Simulation summary

LuPd [Cmcm, no. 63] / r²SCAN+SOC / density of states N(E) averaged over approximately EF ± 0.2 eV 0.604 states/eV per atom / average Fermi velocity 5.434 10⁵ m/s
Ba2SeH2 [P-3m1, no. 164], at 2 GPa / DFT-r2SCAN / unit-cell edge length a 4.502 angstrom / lattice parameter c 7.405 angstrom / theoretical density 4.543 g/cm³ / average nearest-neighbour interatomic distance 2.779 angstrom / shortest Ba–neighbor distance in the first coordination shell 2.665 angstrom / longest Ba–neighbour distance in the first coordination sphere 2.747 angstrom
Rb2Mg2SbBi [P4mm, no. 99] / RS-DDH / computed Eg 1.3 eV
La4Ti3O12 [R-3, no. 148], +2.4% biaxial strain in the (11-20) plane / DFT-PBEsol / static dielectric constant 89
Rb2Na2STe [P4mm, no. 99] / DFT-PBEsol / isotropic shear modulus μ (Hill approximation) 10.71 GPa / VRH Young's modulus 27.26 GPa / elastic stiffness c11 37.23 GPa / elastic stiffness c12 6.83 GPa / elastic stiffness c13 15.10 GPa
Zn2Cd2Se3Te [Pm, no. 6] / SG4 (remark: without LO-TO splitting) / highest Γ-point phonon frequency 205 cm^-1
LaGa3Al2 [P-3m1, no. 164] / MACE-MPA-0 (machine-learned potential) / lowest optical-branch frequency at the BZ center (negative for an imaginary mode) 80.69 cm^-1
In2Ga4AsP3Sb2 [C2, no. 5] / revPBE0 / computed smallest direct gap 1.330 eV
ScSbO4 [I41/a, no. 88] / DFT-HSE06 / computed Eg 4.5 eV
Ti2MoRu9 [P-3m1, no. 164] / DFT-r2SCAN / theoretical density 10.88 g/cm³ / average nearest-neighbour interatomic distance 2.687 angstrom / unit-cell edge length a 5.408 angstrom / lattice parameter c 6.635 angstrom / average Ti-site bond length (12 nearest neighbors) 2.710 angstrom
CdScAsSe [R3m, no. 160], on the lattice of CdYAsSe / PBEsol0 / computed Eg 2.8 eV
AlSiTe [R-3m, no. 166] / r²SCAN+rVV10 / atomic volume 27 Å^3/atom
Ba2SrInC [P4/mmm, no. 123] / MACE-MPA-0 (machine-learned potential) (remark: without LO-TO splitting) / highest Γ-point phonon frequency 260 cm^-1
BaRh [P63/mmc] / DFT-r2SCAN / atomic volume 30 Å^3/atom
Mn2SnO4 [Cmmm] / DFT-PBEsol / net spin moment 0.0 μB/atom [expt.: Mn2SnO4 (spinel, Fd-3m): saturation moment per atom 0.05 μB]
Mg2CdZnTe4 [Pmm2], +2.25% shear strain between [010] and [100] / DFT-PBEsol / lowest optical-branch frequency at the BZ center (negative for an imaginary mode) 33.91 cm^-1 / mean electronic dielectric constant ε∞ 7.097 / zero-frequency electronic refractive index (directional average) 2.664
Au2CuAl [Cmmm] / PET-OMat-S (machine-learned potential) / formation enthalpy -0.3 eV/atom
Sc6AlN7 [Immm, no. 71], +1.6% biaxial strain in the (001) plane, other dimensions held / DFT-r2SCAN / mean in-plane stress (negative in compression) 8.206 GPa
Sc2Zr2Ag [I4/mmm] / DFT-PBEsol / density of states N(E) averaged over approximately EF ± 0.2 eV 1.183 states/eV per atom / isotropic shear modulus μ (Hill approximation) 33.73 GPa / VRH Young's modulus 89.41 GPa / elastic stiffness c11 139.4 GPa / elastic stiffness c12 43.06 GPa / elastic stiffness c13 72.94 GPa
Ga2B4As3Sb3 [P3m1, no. 156] / DFT-PBEsol / θD from elastic constants 423.3 K
Mg2SCl2 [R-3m, no. 166] / LMBJ / computed smallest direct gap 6.220 eV
1T-tantalum(IV) selenide, +1.6% uniaxial strain along [11-20] / HSE06+D3(BJ) / computed Eg 0.0 eV [expt.: unstrained TaSe2 (phase not stated): band gap 0 eV (a metal, no gap)]
Cd4SSe2Te [Amm2, no. 38] / DFT (LDA) / atomic volume 28 Å^3/atom
M-YTaO4 [C2/c], +3% uniaxial strain along [100] / DFT-HSE06 / lowest optical-branch frequency at the BZ center (negative for an imaginary mode) 99.38 cm^-1